First-principles data

Compound, Space group, Method, Wavenumber of the lowest-lying optical phonon at the Brillouin zone centre (negative if imaginary) [1/cm]
Zn3Hg2Te5, #160, DFT (r2SCAN), 18.67